First-principles data

Calculations on Ca2C (space group Fm-3m, cubic) with PET-OMAD-S (machine-learned potential) yield a shear modulus (Hill average) of 28.77 GPa, a Young's modulus (Hill average) of 73.72 GPa, an elastic constant C11 of 145.5 GPa, an elastic constant C12 of 11.38 GPa, an elastic constant C44 of 14.98 GPa and a Poisson's ratio (Hill average) of 0.281.
With MACE-MPA-0 (machine-learned potential), we obtain for ScHfFeGe2 (space group C2/m, monoclinic) a shear modulus (Hill average) of 59.94 GPa, a Young's modulus (Hill average) of 154.9 GPa, a Poisson's ratio (Hill average) of 0.292, a longitudinal speed of sound in a polycrystal of 4.939 km/s, a transverse speed of sound in a polycrystal of 2.675 km/s and an elastic Debye temperature of 346.8 K.